Computed values

Task: estimate the HSE06 hybrid DFT result for MoRe2B6 [#63].
Answer: theoretical band-gap energy 0.00 eV

Task: estimate the r²SCAN, without spin-orbit coupling, over all directions result for Sr2Y3N3H4 [#139].
Answer: electron band mass 0.28 m_0

Task: estimate the Boltzmann equation in r²SCAN+U result for Sr6Ni5O15 [#155] (temperature: 300).
Answer: mode-averaged phonon linewidth normalized by frequency at 300 K in r2SCAN with a Hubbard U correction 3.7 % and off-diagonal share of the phonon thermal conductivity at 300 K in an r2SCAN+U BTE calculation 22.88 %

Task: estimate the r2SCAN meta-GGA result for KV6S8 [#147].
Answer: cell volume per atom 17.7 Å^3/atom

Q: What does r2SCAN meta-GGA give for Co4Cr2O9 [P321]?
A: The maximum local magnetic moment is 2.31 μB, the magnetic polarization J is 0.00 T and the FM stabilisation energy against the most favourable competing order is -90 meV per magnetic atom.

Q: What does r²SCAN, for the best-conducting or the mean polarisation give for Ca2Al3 [#63] (remark: above a zero of ε1 at 4.62 eV that is too damped to count)?
A: The ħω_p of the lowest plasmon (most conductive polarisation or polarisation average) is 12.66 eV.

Q: What does r2SCAN meta-GGA give for C (carbon) [#227]?
A: The modulus of rigidity is 548 GPa and the E is 1171 GPa.
In experiments on it, the shear modulus is 534.3 GPa (diamond, Brillouin scattering) and the Young's modulus is 1000 GPa (diamond, 298 K).

Q: What does r²SCAN+rVV10 give for Li2CdSi [#194]?
A: The bulk elastic modulus is 46 GPa.

Task: estimate the Boltzmann equation in the hybrid HSE06 result for zircon-type NbBO4 (temperature: 300).
Answer: Tr(κph)/3 at 300 K at the HSE06 level 40.6 W/mK, lattice thermal conductivity along the least conductive direction at 300 K (BTE, HSE06) 36.06 W/mK, κL anisotropy (max/min) at 300 K from the HSE06 phonon BTE 1.38, average phonon linewidth-to-frequency ratio at 300 K from the Boltzmann transport equation with HSE06 0.62 % and off-diagonal share of the lattice thermal conductivity at 300 K in an HSE06 BTE calculation 1.27 %

Task: estimate the r2SCAN meta-GGA result for PaTa2B3O12 [#2].
Answer: modulus of rigidity 128 GPa and E 329 GPa

Q: What does r²SCAN+rVV10 give for NaSnS2 [#166]?
A: The theoretical band-gap energy is 0.00 eV.

Q: What does r2SCAN meta-GGA give for CdAl4As4S [#160]?
A: The a-axis lattice thermal conductivity at 300 K (r2SCAN, phonon BTE) is 25.34 W/mK, the lattice thermal conductivity along the b axis at 300 K (BTE, r2SCAN) is 25.34 W/mK, the lattice contribution to the c-axis thermal conductivity at 300 K from Boltzmann transport theory at the r2SCAN level is 8.47 W/mK, the Λ50 at 300 K (phonon BTE, r2SCAN) is 91.3 nm, the isotopically pure average lattice thermal conductivity at 300 K (r2SCAN, BTE) is 19.95 W/mK and the r2SCAN BTE 4ph share of heat-carrying phonon scattering at T = 300 K is 15.0 %.